[r²SCAN] orthorhombic MnAg₂Zn₄ (Cmmm, no. 65): worst-axis ρ0λ = 11.3 ×10⁻¹⁶ Ω m², current spin polarization = 41 %